[HSEsol] Bi1 In1 Mg1 in No. 62, neutral antisite Bi on the In sublattice (BiIn), supercell of 24 atoms: density of states within about 0.4 eV of the Fermi level = 0.279 states/eV per atom
[LDA] Ag8 In3 Sr3 in No. 12, neutral vacant In site (VIn) (next to 4 Ag and 4 In), supercell of 28 atoms: density of states within about 0.4 eV of the Fermi level = 0.441 states/eV per atom
[LDA] Co3 Ir1 Ru1, (010)-oriented film, slab thickness of about 7 Å, surface indexed in the ordered cell: calculated band gap = 0.00 eV
[PBEsol] Ca1 Co3 O12 V4 in No. 204: density of states within about 0.4 eV of the Fermi level = 0.844 states/eV per atom, spin polarisation near the Fermi level = -25.76 %, largest spin moment on one atom = 1.256 μB